DFT results

At the HSE06 level, HfIr3B4 in P-3 shows a density of states N(E) averaged over approximately E$_F$ ± 0.4 eV of 0.200 states/eV per atom. At the MS-PBEl level, the point defect P$_{i}$[0] in triclinic Cu$_2$P$_3$Zr$_2$ in P$\bar{1}$ (28 atoms per supercell) shows a density of states N(E) averaged over approximately E$_F$ ± 0.4 eV of 0.335 states/eV per atom. At the r2SCAN+D3(BJ)-ATM level, the point defect Ru$_{Sc}$ in AlB2-type scandium diboride (1-in-8 replacement) shows a density of states N(E) averaged over approximately E$_F$ ± 0.4 eV of 0.194 states/eV per atom. According to PBEsol, a neutral Y vacancy (site 2 of 3) in Y5CN4 in R-3m (30-atom cell) has a density of states N(E) averaged over approximately E$_F$ ± 0.4 eV of 0.380 states/eV per atom. According to r2SCAN+rVV10, the point defect O$_{i}$[0] in rhombohedral MgNZr$_2$ in R3m (28 atoms per supercell) has a density of states N(E) averaged over approximately E$_F$ ± 0.4 eV of 0.532 states/eV per atom. According to PBEsol, a neutral Sb vacancy (4-fold site) in Sr2Ni4SnSb3 in P-4m2 (30-atom cell) has a density of states N(E) averaged over approximately E$_F$ ± 0.4 eV of 0.652 states/eV per atom. At the r2SCAN+SOC level, a neutral C interstitial in Sc5SbTe4 in I4/m (30-atom cell) shows a density of states N(E) averaged over approximately E$_F$ ± 0.4 eV of 0.583 states/eV per atom. According to PBEsol, the point defect Co$_{Hf}$ in hexagonal dihafnium sulfide in P6$_3$/mmc (1-in-16 replacement) has a density of states N(E) averaged over approximately E$_F$ ± 0.4 eV of 0.474 states/eV per atom, a spin polarization P close to the Fermi level of 4.93 %, a net spin magnetization integrated over the cell of 1.466 Bohr magnetons and a largest local magnetic moment (spin contribution) of 1.098 Bohr magnetons. At the HISS level, tetragonal NTi$_2$V$_2$ in P4/mmm shows a density of states N(E) averaged over approximately E$_F$ ± 0.4 eV of 0.469 states/eV per atom. According to r2SCAN+D3(BJ)-ATM, orthorhombic Ge$_4$Sc$_3$ in Cmcm has a density of states N(E) averaged over approximately E$_F$ ± 0.4 eV of 0.333 states/eV per atom. At the PBEsol level, monoclinic PtSSe$_2$Y$_4$ in P2/m shows a density of states N(E) averaged over approximately E$_F$ ± 0.4 eV of 0.536 states/eV per atom. According to r2SCAN, the point defect Te$_{W}$ in monoclinic tungsten diarsenide in C2/m (1-in-12 replacement) has a density of states N(E) averaged over approximately E$_F$ ± 0.4 eV of 0.373 states/eV per atom. According to HSE06, C substituting for P in Ni5ZnP in P4/mmm (1 in 4) has a density of states N(E) averaged over approximately E$_F$ ± 0.4 eV of 0.568 states/eV per atom. At the AM05 level, LuFe4Cu3O12 in Im-3 shows a density of states N(E) averaged over approximately E$_F$ ± 0.4 eV of 0.581 states/eV per atom and a largest local magnetic moment (spin contribution) of 2.493 Bohr magnetons. At the HSEsol level, the point defect V$_{Ni}$[0] in cubic In$_2$NNi$_6$ in Fm$\bar{3}$m (36 atoms per supercell) (remark: doubtful: the average over energy may be far from the value at the Fermi level itself, and can even change the other way) shows a density of states N(E) averaged over approximately E$_F$ ± 0.4 eV of 0.335 states/eV per atom. According to mBEEF, tetragonal AlNi$_5$Se$_2$ in I4/mmm has a density of states N(E) averaged over approximately E$_F$ ± 0.4 eV of 0.499 states/eV per atom.